Calculated properties

r2SCAN predicts that vacancy-mediated migration of Ti in NiSi2 [Fm-3m] (on the Ni sublattice, in a pair with one Ni vacancy) (remark: this method missed its lab check; an upper bound) has a Q at fixed vacancy concentration of 1.62 eV.
RPBE on r²SCAN geometries gives Sn migration by the vacancy mechanism in TiSi2 [Cmcm] (on Si's site, paired with a vacancy of Si, axes a < c < b) (remark: the same calculation in r2SCAN missed its lab check) a Q at fixed vacancy concentration of 0.48 eV.
PBEsol on r²SCAN geometries predicts that vacancy-mediated migration of Pt in Pd2Si [P-62m] (on the Pd sublattice, in a pair with one Pd vacancy) (remark: the same calculation in r2SCAN missed its lab check) has a Q at fixed vacancy concentration of 1.21 eV.
r2SCAN gives vacancy-mediated migration of Cr in TaN [P-62m] (on the Ta sublattice, in a pair with one Ta vacancy) (remark: this method missed its lab check; may not be converged with the cell's size) a Q at fixed vacancy concentration of 4.08 eV.
optB86b-vdW on r²SCAN geometries gives vacancy-mediated migration of Zr in IrAl [Pm-3m] (on the Al sublattice, in a pair with one Al vacancy) (remark: the same calculation in r2SCAN missed its lab check) a Q at fixed vacancy concentration of 2.88 eV.
PBEsol on r²SCAN geometries gives vacancy-mediated migration of Si in RuAl [Pm-3m] (Si substituting for Ru together with an Ru vacancy as the initial state, whose lowest-energy solute-vacancy complex places Si on an Al site) (remark: the same calculation in r2SCAN missed its lab check) a Q at fixed vacancy concentration of 0.94 eV.
r2SCAN predicts that vacancy-mediated migration of Be in ZrB2 [P6/mmm] (on the Zr sublattice, in a pair with one Zr vacancy) (remark: this method missed its lab check; may not be converged with the cell's size; an upper bound) has a Q at fixed vacancy concentration of 4.29 eV.
RPBE on r²SCAN geometries predicts that vacancy-mediated migration of Ni in NbB2 [P6/mmm] (on the Nb sublattice, in a pair with one Nb vacancy) (remark: the same calculation in r2SCAN missed its lab check) has a Q at fixed vacancy concentration of 4.62 eV.
RPBE on r²SCAN geometries gives vacancy-mediated migration of Bi in Mo2C [Pbcn] (Mo-site substitution plus Mo vacancy, a < c < b cell convention) (remark: the same calculation in r2SCAN missed its lab check) a Q at fixed vacancy concentration of 1.98 eV.
RPBE on r²SCAN geometries gives vacancy-mediated migration of Nb in MoP [P-6m2] (on the Mo sublattice, in a pair with one Mo vacancy) (remark: the same calculation in r2SCAN missed its lab check; a structure wasn't relaxed in its final electronic state) a Q at fixed vacancy concentration of 3.89 eV.
PBEsol on r²SCAN geometries predicts that Hf migration by the vacancy mechanism in Ni2Al3 [P-3m1] (on Al's site, paired with a vacancy of Al) (remark: the same calculation in r2SCAN missed its lab check; an upper bound) has a Q at fixed vacancy concentration of 0.41 eV.
r2SCAN predicts that vacancy-mediated migration of Mn in NbN [P-6m2] (on the N sublattice, in a pair with one N vacancy) (remark: this method missed its lab check; an upper bound; a lower path may be missing) has a Q at fixed vacancy concentration of 2.91 eV.
optB86b-vdW on r²SCAN geometries gives vacancy-mediated migration of Sn in Nb2N [P-31m] (on the Nb sublattice, in a pair with one Nb vacancy) (remark: the same calculation in r2SCAN missed its lab check) a Q at fixed vacancy concentration of 2.80 eV.
RPBE on r²SCAN geometries gives vacancy-mediated migration of Ir in ZrN [Fm-3m] (on the Zr sublattice, in a pair with one Zr vacancy) (remark: the same calculation in r2SCAN missed its lab check) a Q at fixed vacancy concentration of 2.29 eV.
RPBE on r²SCAN geometries gives vacancy-mediated migration of Ti in RuSi [Pm-3m] (on the Ru sublattice, in a pair with one Ru vacancy) (remark: the same calculation in r2SCAN missed its lab check; an upper bound; sensitive to the numerical settings) a Q at fixed vacancy concentration of 3.19 eV.
r2SCAN gives vacancy-mediated migration of Y in TiAl3 [I4/mmm] (on the Al sublattice, in a pair with one Al vacancy) (remark: this method missed its lab check) a Q at fixed vacancy concentration of 1.14 eV.
RPBE on r²SCAN geometries gives vacancy-mediated migration of Si in Mo3Al [Pm-3n] (Si substituting for Mo together with an Mo vacancy as the initial state, whose lowest-energy solute-vacancy complex places Si on an Al site) (remark: the same calculation in r2SCAN missed its lab check; an upper bound) a Q at fixed vacancy concentration of 1.46 eV.
r2SCAN predicts that Mn migration by the vacancy mechanism in TiSi [Pnma] (on Ti's site, paired with a vacancy of Ti, axes b < c < a) (remark: this method missed its lab check) has a Q at fixed vacancy concentration of 2.93 eV.
PBEsol on r²SCAN geometries gives vacancy-mediated migration of Zn in NbC [Fm-3m] (on the Nb sublattice, in a pair with one Nb vacancy) (remark: the same calculation in r2SCAN missed its lab check; the ideal crystal is unstable in this method) a Q at fixed vacancy concentration of 4.49 eV.
r2SCAN gives vacancy-mediated migration of Mo in Ni3Si [Pm-3m] (on the Ni sublattice, in a pair with one Ni vacancy) (remark: this method missed its lab check; an upper bound) a Q at fixed vacancy concentration of 0.82 eV.
optB86b-vdW on r²SCAN geometries predicts that vacancy-mediated migration of Au in NbSi2 [P6222] (on the Nb sublattice, in a pair with one Nb vacancy) (remark: the same calculation in r2SCAN missed its lab check; an upper bound) has a Q at fixed vacancy concentration of 4.61 eV.
PBEsol on r²SCAN geometries gives vacancy-mediated migration of Nb in Ti2N [P42/mnm] (on the Ti sublattice, in a pair with one Ti vacancy) (remark: the same calculation in r2SCAN missed its lab check) a Q at fixed vacancy concentration of 2.66 eV.
PBEsol on r²SCAN geometries predicts that Ga migration by the vacancy mechanism in RhAl [Pm-3m] (on Rh's site, paired with a vacancy of Rh) (remark: the same calculation in r2SCAN missed its lab check; an upper bound) has a Q at fixed vacancy concentration of 3.24 eV.
optB86b-vdW on r²SCAN geometries predicts that vacancy-mediated migration of Mo in ZrC [Fm-3m] (on the Zr sublattice, in a pair with one Zr vacancy) (remark: the same calculation in r2SCAN missed its lab check; a lower path may be missing) has a Q at fixed vacancy concentration of 4.88 eV.